Q: What does B3LYP-D4/C-PCM give for the first transition state in the aqueous cleavage of the Si-H bond of SiH(SiH3)2-H (a cluster model of silicon) by OH⁻ (6 further explicit waters, etchant at 1 mol/L, associative path; at this point: Si-O forms)?
A: The length of the Si–H bond to the leaving group is 1.541 angstrom, the magnitude of the imaginary wavenumber is 107 cm^-1, the length of the forming Si–O bond is 2.241 angstrom and the angle of the bond being formed to the leaving-group bond is 178 °.